{"compound": "O-precovered Ru(0001) (0.25 ML, hcp sites, 2×2)", "system": "surface Ru atom (bonded to H, O and 9 Ru, and to Ge of the adsorbate; 1.0 Å below the adsorbate-free surface's top heavy atom) beside reacted GeH4 (split into GeH3 (on Ru) and H (on Ru)), adsorbed at an areal density of 0.99/nm²", "method": "RPBE ΔSCF on r2SCAN+rVV10 geometries", "remark": "its lab check passed, but had no case like this; other products may be lower", "Ru 3d5/2 XPS peak position on a Fermi-referenced binding-energy scale calibrated with one measured line [eV]": 280.00, "Ru 3d5/2 binding energy shift relative to the substrate peak [eV]": 0.00}